## TaNbCN (space group P3m1), neutral C-on-N antisite, 36-atom cell
PBEsol results
mean outward relaxation of the nearest neighbours around the defect: 0.022 angstrom
maximum host-atom displacement Δr_max: 0.908 angstrom